DFT results

Zr-doped Σ5 (001) twist grain boundary in fcc Rh, Rh substitutional site, 1.1 Å off the boundary plane, 1 solute/0.72 nm² by DFT (r2SCAN) (remark: this method missed its lab check) -> impurity segregation energy with respect to the substitutional position in bulk Rh (negative = attractive) -0.23 eV